With HSE06 hybrid DFT, we obtain for the (110) face of Zn3CrZr4 (No. 123) (film 11.6 angstroms in thickness) (remark: doubtful) a work function φ of 4.12 eV.
Calculations on the (11-20) face of LiSbO3 (No. 167) (film 7.8 angstroms in thickness) with PET-OMAD-S (machine-learned potential) yield a surface energy of 1.46 J/m².
With DFT (PBEsol), we obtain for a Cu_{Pd} center in PdTi3 (No. 223) (1/8 substitution) a density of states N(E) averaged over approximately EF ± 0.4 eV of 1.294 states/eV per atom.
Calculations on the (11-20) face of Zn2LaSrSi2 (No. 164) (film 4.2 angstroms in thickness) with r2SCAN+D4 yield a surface energy of 1.23 J/m².
Calculations on a V_{As}[0] center in ZnAs2 (No. 98) (24-atom simulation cell, As-rich chemical potentials) with HSE06 hybrid DFT (remark: doubtful: it includes the strain energy of another functional's geometry) yield a ΔEf of 2.01 eV.
Calculations on the (100) face of Cu2GeSe3 (No. 36) (film 11.7 angstroms in thickness) with HSEsol yield a calculated direct gap Eg,dir of 1.329 eV. Measurements on bulk Cu2GeSe3 (Imm2) find a band gap of 0.78 eV (direct).
With vdW-DF-C09, we obtain for a Sn_{Se} center (site 1 of 2) in epsilon-InSe (No. 187) (1/16 substitution) (remark: doubtful: the moment doesn't fit the electron count, so bands are partly filled on this k-mesh) a cell spin magnetic moment of 1.705 Bohr magnetons and a highest spin magnetic moment among all atomic sites of 0.602 Bohr magnetons.
With SevenNet-0 (machine-learned potential), we obtain for the (100) face of Cu2SrAsSb (No. 129) (film 8.8 angstroms in thickness) a surface energy of 0.45 J/m².
Calculations on the (0001) face of Au2PdMg4 (No. 166) (film 14.6 angstroms in thickness) with HSEsol yield a work function φ of 3.53 eV.
With HSE06 hybrid DFT, we obtain for a Ti_{Zr} center in Nb3ZrC3 (No. 160) (1/4 substitution) an energy of substitution of -0.18 eV.
With DFT (PBEsol), we obtain for Ni2HfSi2 (No. 129) (remark: without LO-TO splitting) a highest Γ-point phonon frequency of 456 cm^-1.
Calculations on a Sc_{Zn}[0] center in GaZn2Sc (No. 123) (32-atom supercell, elemental reference states) with DFT-LDA (remark: doubtful: it includes the strain energy of another functional's geometry) yield a ΔEf of -0.11 eV.
With HSE06 hybrid DFT, we obtain for a V_{Ag}[0] center (next to 6 Ag and 6 Cu) in AlCu5Ag6 (No. 38) (cell size N_atoms = 36) a density of states N(E) averaged over approximately EF ± 0.4 eV of 0.254 states/eV per atom.
With BEEF-vdW, we obtain for Zr substituting for Ta in TaNbRu4Co2 (Pmm2) (1 in 4) a density of states N(E) averaged over approximately EF ± 0.4 eV of 1.228 states/eV per atom.
Calculations on a Ta_{W}[0] center (site 3 of 3) in W3TaSe8 (No. 25) (24-atom supercell, elemental reference states) with r2SCAN+D3(BJ) yield a ΔEf of -0.85 eV.
Calculations on the (110) face of SnPb2S3 (No. 59) (film 11.7 angstroms in thickness) with r2SCAN meta-GGA yield a calculated direct gap Eg,dir of 1.303 eV.
Calculations on the (010) surface of Cu2InSe2S (Cc) (5.9 Å film) with r2SCAN meta-GGA yield a surface energy of 0.55 J/m².
Calculations on the (001) face of SnCu4Au4 (No. 87) (film 8.7 angstroms in thickness) with DFT (PBEsol) yield a work function φ of 4.80 eV.
Calculations on a neutral F interstitial in Si7CGe6 (R3) (28-atom cell, from the pure elements) with SCAN (remark: doubtful: it includes the strain energy of another functional's geometry) yield a ΔEf of -1.71 eV.
With optB88-vdW, we obtain for a V_{Se}[0] center (next to 1 Pt and 2 Sn) in a sheet of Pt2Sn2TiSe10 (30-atom supercell, elemental reference states) (remark: doubtful: it includes the strain energy of another functional's geometry) a ΔEf of 1.36 eV.
With r2SCAN+rVV10, we obtain for the (100) surface of KNa2CrO4 (I-42m) (5.7 Å film) a calculated E_gap of 0.51 eV.
With r2SCAN meta-GGA, we obtain for Cs2H2SSe (P-1) (remark: doubtful) a directionally averaged hole effective mass (harmonic mean) of 1.194 m0.
Calculations on the (11-20) face of YH2Cl (No. 191) (film 11.4 angstroms in thickness) with DFT (PBEsol) yield a surface energy of 0.58 J/m².
Calculations on an Ag_{Hg} center in ordered Mg0.5Hg0.5O (No. 166) (1/13 substitution) with optB88-vdW yield a cell spin magnetic moment of 0.988 Bohr magnetons and a highest spin magnetic moment among all atomic sites of 0.205 Bohr magnetons.